DFT results

| Formula | System | Functional | Remark | Isotropic hyperfine coupling constant of ⁶⁷Zn [MHz] | ⁶⁷Zn anisotropic hyperfine constant b (A∥ = a + 2b) [MHz] |
|---|---|---|---|---|---|
| wurtzite ZnO | N–Li defect pair (N<sub>O</sub>–Li<sub>i</sub>), charge +1, spin 1/2, about Cs symmetry, nucleus: Zn with 3 O at 1.97 to 2.00 Å and 1 N at 1.98 Å, 1.98 Å from the atom with the most spin | DD-PBE0 on HSE06 geometries | the isotropic part lacks core polarization | -10.2 | 3.67 |